Boltzmann equation in r2SCAN+U predicts that NiPt2O6 [C2/c] (temperature: 300, grain: 50) has an average lattice thermal conductivity at room temperature from the Boltzmann transport equation with r2SCAN+U of 36.58 W/mK, a lattice thermal conductivity along the least conductive direction at room temperature (BTE, r2SCAN+U) of 31.38 W/mK, a r2SCAN+U Boltzmann-transport phonon thermal conductivity anisotropy factor (highest/lowest direction) at room temperature of 1.30, an average phonon linewidth-to-frequency ratio at room temperature from the Boltzmann transport equation with r2SCAN+U of 0.20 %, a κ_C/(κ_P + κ_C) at room temperature (r2SCAN+U phonon BTE) of 1.00 % and an average lattice thermal conductivity at room temperature for a grain size of 50 nm (r2SCAN+U) of 7.8 W/mK. a learned potential, harmonic, on a structure that the potential relaxed and DFT didn't gives YRu2SiC [Cmcm] a lowest zone-center optical phonon frequency (MLIP, imaginary shown as negative) of 118 cm^-1, a highest zone-centre mode wavenumber from an ML force field neglecting LO/TO splitting of 887 cm^-1, a minimum phonon frequency over cell-doubling q-points with a machine-learned interatomic potential (negative values denote imaginary frequencies) of 69 cm^-1, a frequency of the most unstable phonon mode with a machine-learned interatomic potential (negative, or 0 if all modes are stable) of 0 cm^-1, a maximum phonon frequency (machine-learning potential) of 897 cm^-1 and a mean phonon frequency ⟨ω⟩ (MLIP) of 286 cm^-1.